{"compound": "melilite-type Na2ZnV2O7", "method": "r2SCAN+rVV10", "E_form [eV per atom]": -2.36}
{"compound": "SnV4O12", "space_group": "No. 5", "method": "r²SCAN", "E_form [eV per atom]": -2.33}
{"compound": "Mg2Ag5", "space_group": "No. 15", "method": "r²SCAN", "E_form [eV per atom]": -0.12}
{"compound": "Cu2BeSiTe4", "space_group": "No. 121", "method": "r2SCAN+rVV10", "E_form [eV per atom]": -0.17}